According to DFT-LDA, a sheet of 1T-Nb2CS2 (space group P-3m1) (1 layer) (remark: doubtful: the k-mesh, or the interpolation on it, may be too coarse) has a N(E) within ~0.2 eV of EF of 0.241 states/eV per atom. According to r2SCAN meta-GGA, the (001) surface of Te (space group Pm-3m) (12.8 Å film) has a work function of 4.9 eV. In the lab, Te (P3121) shows a work function of 4.73 eV (approximate, photoelectric threshold). According to GGA-PBEsol, an isolated sheet of TaMo₃S₈ has a mean nearest-neighbour distance of 2.401 Å, a thickness d from the bottommost to the topmost atom of 3.096 Å, a lattice parameter a of 6.396 Å, an avg. distance from Mo to its 6 NNs of 2.399 Å and an avg. distance from Ta to its 6 NNs of 2.428 Å. At the DFT-LDA level, the (101̄0) surface plane of SnGe₃ (space group P3̄m1, no. 164) (slab thickness 14.4 Å, H-passivated) shows a calculated direct gap Eg,dir of 0.161 eV. At the GGA-PBE level, the (101̄0) surface plane of TlBiTe₂ (space group R3̄m, no. 166) (7.9 Å thick film) shows a γ_surf of 0.3 J/m². At the HSE06@PBE level, a sheet of 2H-WSSe (space group P63mc) (1 layer) (remark: doubtful) shows an ionisation energy of 5.9 eV. At the GGA-PBE level, the (110) surface plane of CoNiGeSi (space group Pmm2, no. 25) (8.9 Å thick film) (remark: doubtful: it includes the strain energy of another functional's geometry) shows a γ_surf of 0.9 J/m². According to HSE03, an isolated sheet of In₃GaSe₄ (space group Pm, no. 6) (1 monolayer) (remark: doubtful) has an electron affinity (EA) of 4.2 eV. At the GGA-PBE level, WVO₄ (space group Cmmm, no. 65) shows a N(E) within ~0.2 eV of EF of 0.454 states/eV per atom, a spin polarization near the Fermi level of 57.00 % and a maximum local spin moment of 1.348 μB. According to PET-OMAD-S (machine-learned potential), ZrSnC2 (space group P-4m2) has an alloy formation enthalpy from the F4̄3m parent compounds ZrC and SnC of 93.39 meV/atom. At the r2SCAN meta-GGA level, a neutral N-site vacancy (V_N) (next to 6 Sc) in Sc₄AlN₅ (space group C2/m, no. 12) (30-atom cell, chemical potentials of the pure elements) (remark: doubtful: it includes the strain energy of another functional's geometry) shows a ΔEf of 4.3 eV. At the GGA-PBEsol level, the (100) surface plane of TiSnO₄ (space group I4̄m2, no. 119) (3.8 Å thick film) shows a mean nearest-neighbour distance of 1.901 Å, a film thickness (nucleus to nucleus) of 3.048 Å and a separation of the closest pair of atoms of 1.776 Å.